Simulation summary

| Compound | Symmetry | Case | Method | Remark | Result |
|---|---|---|---|---|---|
| amorphous oxide of Ga and Zn in the atomic ratio 1:1 | - | Ga atom (bonded to 4 O; 3.55 Å from the defect) at an O vacancy (charge +2; the missing O was bonded to 2 Ga and 1 Zn; nearest metals Zn at 2.0 Å, Ga at 2.2 Å, Ga at 2.9 Å, Zn at 3.3 Å and Ga at 3.5 Å) | LAK on r2SCAN geometries | such values missed their lab check; a learned potential made the glass | ⁷¹Ga quadrupolar coupling constant C_Q -17.6 MHz |
| Ga₂O₃ with an amorphous structure | - | Ga atom (bonded to 4 O at 1.78 to 1.86 Å), defect-free, quenched sample 5 | HSE06 on r2SCAN geometries | such values missed their lab check; a learned potential made the glass | ⁷¹Ga quadrupolar coupling constant C_Q -14.1 MHz |
| molybdenum monocarbide (MoC) | P6̄m2 | point defect Fe_C | r2SCAN | not checked against measurements | Fe impurity formation energy, referenced to bulk Fe and diamond 4.98 eV |
| reaction Ru(cymene)(chd)* → Ru(cymene)* + chd* on Ru(0001) precovered with 5.7 NH per nm² | - | 1.59 nm² cell, chd: 1,3-cyclohexadiene, cymene: p-cymene | rev-vdW-DF2 | the barrier may be too high, as the path starts above the reactants' lowest state | breaking Ru-C bond distance at the TS 2.21 angstrom; magnitude of the imaginary frequency at the transition state in the rigid-slab approximation 173 1/cm; net Bader charge of the adsorbate at the transition state -0.11 e; zero-point vibrational energy correction to the forward reaction barrier -0.18 eV |
| V_O with 2 H added near the interface of Al₂O₃ on As-terminated In₀.₅Ga₀.₅As(001) | - | 1.0 Å into the amorphous Al2O3 from interface 1, the upper As-terminated (001) face of In0.5Ga0.5As against Al2O3 | HSE06 | one site in one model; shallow levels aren't counted; includes a wider rearrangement of the stack | lowest-energy charge state over the entire In₀.₅Ga₀.₅As bandgap 0.00 e |
| elementary step SiBr₃Cl* → SiBr₃* + Cl* on the Si-terminated ZrSi₂(021) surface, axes c < a < b | - | - | harmonic transition-state theory on r2SCAN+rVV10//rev-vdW-DF2 | the same calculation in rev-vdW-DF2 missed its lab check on barriers; DFT didn't follow the whole path | decadic logarithm of the forward rate coefficient in s⁻¹ at 200 °C 9.5; decadic logarithm of the forward rate coefficient in s⁻¹ at 300 °C 10.0; decadic logarithm of the forward rate coefficient in s⁻¹ at 400 °C 10.4; log10 of the reverse rate constant in s⁻¹ at 300 °C, per site at unit coverages -6.2; base-10 logarithm of the reactive sticking coefficient at 300 °C -3.0 |
| amorphous In-Ga-Zn oxide (In:Ga:Zn = 4:1:1) | - | H atom (neighbours In at 1.85 Å (which has 5 O), In at 1.97 Å (5 O); nearest O at 2.46 and 2.50 Å) at an O vacancy with one H 3.7 Å away (charge -1; as H on metal; the missing O was bonded to 4 In; the metals nearest to the vacant site are Ga at 1.7 Å, In at 1.7 Å, In at 1.8 Å, In at 3.2 Å and Zn at 3.6 Å) | HSE06 on r2SCAN geometries | such values missed their lab check, which had only other elements; a learned potential made the glass; it may ionize in a larger cell; metals trap two of the electrons, and in HSE06 such forms are almost never as stable as charge +1 | ²H quadrupole coupling constant C_Q 0.063 MHz; η (EFG) 0.06 |
| polar orthorhombic Pca21 phase of ZrO₂ with selenium on 3.12% of the anion sites | - | stress-free, Zr32O62Se2 cell | r2SCAN+rVV10 | not checked against measurements | BH 197 GPa; shear modulus G (VRH) 90 GPa |